Simulation summary

Compound, Case, Theory, Remark, Solution energy (taking up wurtzite ZnO and giving off rutile TiO2) [eV per Zn], Change in the vacuum level difference across the slab relative to the undoped slab (surface closer to the dopants minus surface farther away) [eV]
"free-standing (101)-oriented anatase TiO2 film (I41/amd, 6 cation layers thick)", "2×1 cell, bare, doped with 1 Zn for Ti and 1 O vacancy per 39 Å² cell, dopants in the outermost cation layer", LDA on r2SCAN+rVV10 geometries, not checked against measurements, 0.728, -0.15